Calculated properties

Calculations on TiCrCo in Imma, No. 74 with r2SCAN meta-GGA yield a Ti 3d PDOS at EF (states/eV/Ti atom) of 0.81, a Cr 3d PDOS at EF (states/eV/Cr atom) of 0.71 and a Co 3d PDOS at EF (states/eV/Co atom) of 0.64.